Computed values

Formula, Functional, Result
"Si hop along Si⁰–Si³⁺–O at a rough SiO2/Si(001) interface (entry 25, d(Si–Si) = 2.37 Å, ∠Si–O–Si = 141°)", "r²SCAN (VASP, on a learned potential's structure, mesh: 2)", ΔE_f referenced to the same atom in the Si crystal 3.45 eV
O2/Os(0001) system without coadsorbates, HSE06 (VASP), dissociation barrier of O2 0.10 eV; reaction energy for dissociative O2 adsorption -4.60 eV; initial work function before O2 adsorbs 5.30 eV
Σ13(320) boundary of Cu with S segregated to both interstitial position 1 and the spacious substitutional site, "PET-MAD (a learned potential, grain ang: 14, relaxed ang: 9)", segregation energy normalised per defect -0.73 eV; excess volume V_ex 1.78 angstrom
substitutional Al on Si site 6 (9 Ti neighbors) in the amorphous Ti0.62Si0.38 contact film on Si (sample 2), HSE06 + SOC, energy of segregation from the bulk -0.4 eV; electron injection barrier shift 0.027 eV
"O hopping along O-Si⁴⁺-O in amorphous SiO2, model B (around 1: Si-O-Si 117° and 130°)", "HSE06 (CP2K, on a learned potential's structure)", total-energy change for the migration step -0.07 eV
Σ9(221) boundary in copper with carbon occupying interstice 3 in a simulation cell 3 times the base size, PET-MAD (a learned potential), segregation energy normalised per defect -0.49 eV; excess volume V_ex 0.302 angstrom
"sample 11 of Si0.5Ge0.5 contacted by amorphous Ti0.50(Si,Ge)0.50 with the Si atom at site 1 of plane 1 (adjacent to 2 Ge and 2 Si) replaced by S", "r²SCAN (VASP, relaxed)", energy of segregation from the bulk -1.45 eV; electron injection barrier shift -0.107 eV; volume increase due to the dopant -0.559 Å^3
"B-doped a-Ti0.50Si0.50/Si contact (sample 26, dopant on Si site 2 in plane 3, with 4 Si neighbors)", HSE06 + SOC, energy of segregation from the bulk -1.03 eV; electron injection barrier shift 0.376 eV
"Sb-doped a-Ti0.50Si0.50/Si contact sample 11 (dopant on Si site 4, layer 2, coordination: 3 Ti + 2 Si)", a tunnelling model on HSE06 + SOC, log10(ρc [Ω·cm²]) -9.22
(11-22) ruthenium grain boundary, "LDA (CP2K, on a learned potential's structure, mesh ang: 28, transmission mesh ang: 130)", RA 0.395 fΩ m²
"As-doped a-Ti0.50Si0.50/Si contact (sample 26, dopant on Si site 4 in plane 3, with 4 Si neighbors)", "r²SCAN (our DFT code, unrelaxed, k points: 2)", energy of segregation from the bulk -0.15 eV; electron injection barrier shift -0.228 eV
a Σ11(113) grain boundary in Rh with P for its roomy atom, r2SCAN, segregation energy normalised per defect -0.97 eV; GB energy -0.8 J/m²; excess volume V_ex 0.897 angstrom; RA 0.505 fΩ m²
O/Co/Ni/Co(0001) at -2% strain, "r²SCAN (our DFT code, free layers: 2, k points: 12, layers: 4)", O adsorption energy at 1/4 ML coverage -2.79 eV; O adsorption energy (θ = 1/4 → 1/2 ML) -1.66 eV
oxygen adsorbed on a single atomic layer of cobalt on rhodium (111) subjected to -4% strain, "r²SCAN (our DFT code, free layers: 2, k points: 12, layers: 4)", O adsorption energy at 1/4 ML coverage -2.96 eV
single molecule of H3Si-OSiH3, ωB97M-V (PySCF), energy required to break the Si-O bond 5.493 eV
"P for Si in plane 3 (site 1, with 1 Ge and 3 Si as neighbours) at a contact of amorphous Ti0.62(Si,Ge)0.38 on Si0.5Ge0.5, sample 2", "r²SCAN (VASP, unrelaxed)", energy of segregation from the bulk -0.56 eV; electron injection barrier shift -0.534 eV
"P hopping along Si⁴⁺-O-Si⁴⁺ in amorphous SiO2, model F (across 20: Si-O-Si 129°) with charge +1", HSE06, E_f (relative to the atom in c-Si and the same-charge host) 1.35 eV
+1.5%-strained rhodium (111) surface with adsorbed O atoms, "HSE06 (our DFT code, free layers: 2, k points: 12, layers: 4)", O adsorption energy at 1/4 ML coverage -1.88 eV; Δφ(θ = 1/4 ML) 0.81 eV
Σ5(310) grain boundary of Ir doped interstitially with B at site 1, r2SCAN, excess volume V_ex 0.575 angstrom; RA 0.762 fΩ m²
+1.5%-strained palladium (111) surface with adsorbed O atoms, "r²SCAN (VASP, four layers)", O adsorption energy at 1/4 ML coverage -1.68 eV; O adsorption energy (θ = 1/4 → 1/2 ML) -0.91 eV
Σ5(310) molybdenum grain boundary with the atom at its most crowded site removed, "r²SCAN (VASP, on a learned potential's structure, cutoff ev: 450, mesh ang: 32, semicore: True)", segregation energy normalised per defect -3.04 eV; GB energy 1.88 J/m²
"Si⁰–Si³⁺–O diffusion pathway of argon for entry 7 (2.35 Å Si–Si bond, 131° Si–O–Si angle) in model F of the thick interface between (001)-oriented silicon and SiO2", HSE06, ΔE_f referenced to the same atom in the Si crystal -5.88 eV; total-energy change for the migration step -0.580 eV; migration barrier 0.0500 eV
oxygen adsorbed on a single atomic layer of nickel on copper (111) subjected to +3% strain, "BEEF-vdW (Quantum ESPRESSO, free layers: 2, k points: 12, layers: 4)", differential O adsorption energy from 1/2 to 1 ML -0.52 eV
oxygen adsorbed on a single atomic layer of technetium on palladium (111) subjected to +2% strain, RPA (VASP), O adsorption energy at 1/4 ML coverage -3.76 eV